Calculated properties

amorphous gallium-zinc oxide (1:1 Ga:Zn), O atom (bonded to 2 Ga and 1 Zn; 3.02 Å from the defect) at an O vacancy holding one H (charge +1; as H on metal; the missing O was bonded to 2 Ga and 1 Zn; nearest metals Ga at 1.8 Å, Zn at 2.1 Å, Ga at 2.8 Å, Zn at 2.9 Å and Ga at 3.2 Å) | HSE06 on r²SCAN geometries (remark: such values missed their lab check; a learned potential made the glass) | C_Q(¹⁷O) 5.95 MHz
amorphous indium gallium zinc oxide with an atomic ratio of In:Ga:Zn = 2:3:1, O atom (bonded to 3 In and 1 Ga; to 2 In and 1 Ga without the defect; 3.88 Å from the defect) at an O vacancy (charge +2; the missing O was bonded to 2 In, 1 Ga and 1 Zn; nearest metals In at 2.1 Å, Ga at 2.2 Å, In at 2.3 Å, Zn at 2.6 Å and In at 3.2 Å) | LAK on r²SCAN geometries (remark: such values missed their lab check; a learned potential made the glass; the sign means little, as η is near 1) | C_Q(¹⁷O) -3.87 MHz
amorphous indium-gallium oxide (1:5 In:Ga), O atom (bonded to 3 Ga; 2.98 Å from the defect) at interstitial H (charge -1; as a hydroxyl; nearest metals Ga at 2.4 Å, Ga at 2.7 Å, In at 2.7 Å, Ga at 2.8 Å and In at 3.2 Å) | r²SCAN (remark: such values missed their lab check; a learned potential made the glass; it may ionize in a larger cell; metals trap two of the electrons, and in HSE06 such forms are almost never as stable as charge +1) | C_Q(¹⁷O) 4.27 MHz | electric-field-gradient (EFG) asymmetry η 0.66
amorphous indium gallium zinc oxide with an atomic ratio of In:Ga:Zn = 5:1:3, O atom (neighbours In at 2.06 Å (which has 4 O), In at 2.21 Å (6 O), In at 2.24 Å (5 O), In at 2.25 Å (6 O); 2.52 Å from the defect) at an O vacancy (charge +2; the missing O was bonded to 3 In and 1 Zn; nearest metals Zn at 2.2 Å, In at 2.4 Å, In at 2.5 Å, In at 2.6 Å and In at 3.0 Å) | HSE06 on r²SCAN geometries (remark: such values missed their lab check; a learned potential made the glass) | C_Q(¹⁷O) -1.96 MHz | electric-field-gradient (EFG) asymmetry η 0.64
amorphous In-Ga-Zn oxide (In:Ga:Zn = 3:2:1), O atom (of a hydroxyl; neighbours Ga at 1.96 Å (which has 4 O), Zn at 2.07 Å (4 O), Ga at 2.09 Å (4 O); H at 0.980 Å; 0.98 Å from the defect) at interstitial H (charge -1; as a hydroxyl; nearest metals Ga at 2.3 Å, Ga at 2.6 Å, Zn at 2.6 Å, Ga at 2.7 Å and In at 2.9 Å) | HSE06 on r²SCAN geometries (remark: such values missed their lab check; a learned potential made the glass; it may ionize in a larger cell; metals trap two of the electrons, and in HSE06 such forms are almost never as stable as charge +1) | C_Q(¹⁷O) -4.76 MHz | electric-field-gradient (EFG) asymmetry η 0.28
glassy Ga2O3, O atom (bonded to 3 Ga; 2.67 Å from the defect) at an O vacancy holding one H (charge +1; as H on metal; the missing O was bonded to 3 Ga; nearest metals Ga at 1.8 Å, Ga at 2.2 Å, Ga at 2.3 Å, Ga at 3.1 Å and Ga at 3.6 Å) | r²SCAN (remark: such values missed their lab check; a learned potential made the glass) | C_Q(¹⁷O) 5.74 MHz | electric-field-gradient (EFG) asymmetry η 0.12
amorphous In-Ga oxide (In:Ga = 1:2), O atom (bonded to 3 Ga; 3.12 Å from the defect) at interstitial H (charge +1; as a hydroxyl; nearest metals Ga at 2.5 Å, Ga at 2.7 Å, Ga at 2.7 Å, In at 2.7 Å and Ga at 3.3 Å) | LAK on r²SCAN geometries (remark: such values missed their lab check; a learned potential made the glass) | C_Q(¹⁷O) 6.19 MHz
amorphous In-Ga-Zn oxide (In:Ga:Zn = 1:4:1), O atom (bonded to 1 In and 2 Ga; 2.91 Å from the defect) at an O vacancy (charge +2; the missing O was bonded to 1 Ga and 2 Zn; nearest metals Ga at 2.2 Å, Zn at 2.4 Å, Zn at 2.6 Å, Ga at 3.2 Å and Ga at 3.5 Å) | LAK on r²SCAN geometries (remark: such values missed their lab check; a learned potential made the glass; includes a lasting rearrangement of the glass) | C_Q(¹⁷O) 4.67 MHz
amorphous In-Ga-Zn oxide (In:Ga:Zn = 3:1:2), O atom (bonded to 2 In, 1 Ga and 1 Zn; 3.94 Å from the defect) at an O vacancy (charge 0; the missing O was bonded to 3 In; nearest metals In at 1.9 Å, In at 1.9 Å, In at 2.3 Å, Zn at 3.5 Å and Zn at 3.5 Å) | HSE06 on r²SCAN geometries (remark: such values missed their lab check; a learned potential made the glass; the sign means little, as η is near 1) | C_Q(¹⁷O) 4.26 MHz
amorphous indium gallium zinc oxide with an atomic ratio of In:Ga:Zn = 2:1:2, O atom (bonded to 2 In and 2 Zn; 2.80 Å from the defect) at an O vacancy with one H 3.5 Å away (charge -1; as H on metal; the missing O was bonded to 2 In and 1 Zn; the metals nearest to the vacant site are In at 1.6 Å, Zn at 1.7 Å, Zn at 1.8 Å, In at 3.6 Å and Zn at 4.0 Å) | LAK on r²SCAN geometries (remark: such values missed their lab check; a learned potential made the glass; metals trap two of the electrons, and in HSE06 such forms are almost never as stable as charge +1) | C_Q(¹⁷O) -1.31 MHz
amorphous In-Ga oxide (In:Ga = 2:1), O atom (bonded to 4 In at 2.07 to 2.32 Å), defect-free, quenched sample 4 | HSE06 on r²SCAN geometries (remark: such values missed their lab check; a learned potential made the glass) | C_Q(¹⁷O) -2.67 MHz
amorphous Ga-Zn oxide (Ga:Zn = 1:2), O atom (bonded to 4 Zn; 2.77 Å from the defect) at an O vacancy holding two H (charge 0; as two H on metals; the missing O was bonded to 4 Zn; nearest metals Zn at 1.6 Å, Zn at 1.8 Å, Zn at 2.3 Å, Zn at 2.6 Å and Zn at 3.4 Å) | LAK on r²SCAN geometries (remark: such values missed their lab check; a learned potential made the glass) | C_Q(¹⁷O) -2.85 MHz
amorphous indium-zinc oxide (1:1 In:Zn), O atom (bonded to 2 In and 2 Zn at 1.93 to 2.26 Å), melt-quench model no. 6, without defects | HSE06 on r²SCAN geometries (remark: such values missed their lab check; a learned potential made the glass) | C_Q(¹⁷O) 2.68 MHz
amorphous indium gallium zinc oxide with an atomic ratio of In:Ga:Zn = 1:3:2, O atom (bonded to 1 In and 3 Zn; 2.81 Å from the defect) at an O vacancy with one H 2.6 Å away (charge -1; as H on metal; the missing O was bonded to 1 Ga and 3 Zn; the metals nearest to the vacant site are Ga at 1.5 Å, Zn at 1.7 Å, Zn at 1.8 Å, Zn at 3.0 Å and Ga at 3.3 Å) | r²SCAN (remark: such values missed their lab check; a learned potential made the glass; metals trap two of the electrons, and in HSE06 such forms are almost never as stable as charge +1) | C_Q(¹⁷O) 3.03 MHz | electric-field-gradient (EFG) asymmetry η 0.48
amorphous In-Ga oxide (In:Ga = 1:1), O atom (bonded to 2 In and 1 Ga; 3.07 Å from the defect) at an O vacancy (charge 0; the missing O was bonded to 3 In and 1 Ga; nearest metals Ga at 1.5 Å, In at 2.0 Å, In at 2.4 Å, In at 2.5 Å and Ga at 3.5 Å) | r²SCAN (remark: such values missed their lab check; a learned potential made the glass) | C_Q(¹⁷O) 3.83 MHz | electric-field-gradient (EFG) asymmetry η 0.17
amorphous indium gallium zinc oxide with an atomic ratio of In:Ga:Zn = 3:1:1, O atom (bonded to 4 In; 3.41 Å from the defect) at an O vacancy (charge +2; the missing O was bonded to 2 In and 1 Ga; nearest metals Ga at 1.8 Å, In at 2.0 Å, In at 2.5 Å, In at 3.4 Å and Zn at 3.5 Å) | r²SCAN (remark: such values missed their lab check; a learned potential made the glass; includes a lasting rearrangement of the glass; the sign means little, as η is near 1) | C_Q(¹⁷O) -0.90 MHz | electric-field-gradient (EFG) asymmetry η 0.91
amorphous In-Zn oxide (In:Zn = 1:5), O atom (bonded to 2 In and 2 Zn; 3.04 Å from the defect) at interstitial H (charge -1; as H on metal; nearest metals In at 1.8 Å, Zn at 1.8 Å, Zn at 2.8 Å, Zn at 2.9 Å and Zn at 3.0 Å) | r²SCAN (remark: such values missed their lab check; a learned potential made the glass; usually not the lowest form at this charge) | C_Q(¹⁷O) 1.79 MHz | electric-field-gradient (EFG) asymmetry η 0.12
amorphous indium-zinc oxide (5:1 In:Zn), O atom (bonded to 4 In; 3.97 Å from the defect) at interstitial H (charge -1; as H on metal; nearest metals In at 1.8 Å, In at 1.9 Å, Zn at 2.2 Å, Zn at 3.5 Å and In at 3.5 Å) | HSE06 on r²SCAN geometries (remark: such values missed their lab check; a learned potential made the glass; usually not the lowest form at this charge) | C_Q(¹⁷O) -2.69 MHz
amorphous gallium-zinc oxide (1:5 Ga:Zn), O atom (bonded to 4 Zn; 3.73 Å from the defect) at an O vacancy holding one H (charge +1; as H on metal; the missing O was bonded to 4 Zn; nearest metals Zn at 1.8 Å, Zn at 1.9 Å, Zn at 2.6 Å, Zn at 2.7 Å and Zn at 3.1 Å) | HSE06 on r²SCAN geometries (remark: such values missed their lab check; a learned potential made the glass) | C_Q(¹⁷O) -2.63 MHz
amorphous gallium-zinc oxide (2:1 Ga:Zn), O atom (bonded to 3 Ga at 1.86 to 1.88 Å) (the 3rd highest in coupling of 3 such), melt-quench model no. 8, without defects | r²SCAN (remark: such values missed their lab check; a learned potential made the glass) | C_Q(¹⁷O) 5.25 MHz | electric-field-gradient (EFG) asymmetry η 0.02
amorphous indium gallium zinc oxide with an atomic ratio of In:Ga:Zn = 2:1:3, O atom (bonded to 3 In and 1 Zn; 2.28 Å from the defect) at an O vacancy (charge +2; the missing O was bonded to 2 In and 2 Zn; nearest metals Zn at 1.8 Å, In at 2.6 Å, Zn at 2.6 Å, In at 2.7 Å and In at 3.4 Å) | LAK on r²SCAN geometries (remark: such values missed their lab check; a learned potential made the glass; includes a lasting rearrangement of the glass) | C_Q(¹⁷O) 1.99 MHz
amorphous In-Ga-Zn oxide (In:Ga:Zn = 1:2:1), O atom (bonded to 2 Ga and 1 Zn; 2.80 Å from the defect) at an O vacancy holding one H (charge +1; as H on metal; the missing O was bonded to 2 In, 1 Ga and 1 Zn; nearest metals Zn at 2.0 Å, In at 2.2 Å, In at 2.3 Å, Ga at 2.5 Å and In at 3.3 Å) | LAK on r²SCAN geometries (remark: such values missed their lab check; a learned potential made the glass) | C_Q(¹⁷O) 6.00 MHz
glassy In2O3, O atom (bonded to 4 In at 2.08 to 2.21 Å), melt-quench model no. 7, without defects | r²SCAN (remark: such values missed their lab check; a learned potential made the glass) | C_Q(¹⁷O) -2.15 MHz | electric-field-gradient (EFG) asymmetry η 0.81
amorphous In-Zn oxide (In:Zn = 2:1), O atom (neighbours In at 2.03 Å (which has 4 O), In at 2.05 Å (4 O), In at 2.17 Å (6 O); 2.59 Å from the defect) at an O vacancy (charge +2; the missing O was bonded to 4 In; nearest metals In at 2.4 Å, In at 2.5 Å, In at 2.5 Å, In at 2.7 Å and Zn at 3.5 Å) | LAK on r²SCAN geometries (remark: such values missed their lab check; a learned potential made the glass) | C_Q(¹⁷O) 3.43 MHz | electric-field-gradient (EFG) asymmetry η 0.10